First-principles data

When a tetragonal B2Mo2Ti(100) slab (P4/mbm, no. 127) is calculated with DFT (r2SCAN), the surface energy per unit area is 3.6 J/m^2.
We ran r²SCAN+rVV10 on a (013) slab of orthorhombic Tl2ZnCl4 (thallium tetrachlorozincate) (Pnma, no. 62) and found that its surface energy per unit area is 0.2 J/m^2.
We ran DFT (r2SCAN) on a (001) slab of tetragonal V2O5 (vanadium pentoxide) (P4/nmm, no. 129) and found that its surface energy per unit area is 0.1 J/m^2.
We ran r²SCAN+U on the (010) surface of Y2FeSbO7 (Imma) and found that its surface energy per unit area is 1.2 J/m^2.
We ran DFT (r2SCAN) on the (10-10) surface of Mn3CoAs4 (P-3m1) and found that its surface energy per unit area is 1.0 J/m^2.
We ran DFT (r2SCAN) on a triclinic Hf4O16SbZr3(-212) slab (P1, no. 1) and found that its surface energy per unit area is 1.3 J/m^2.
When a tetragonal KLaO7Ta2(101) slab (P4_122, no. 91) is calculated with DFT (PBEsol), the surface energy per unit area is 1.2 J/m^2.
When an orthorhombic Ir4Sb3Sn(001) slab (Pmmn, no. 59) is calculated with DFT (r2SCAN), the surface energy per unit area is 1.0 J/m^2.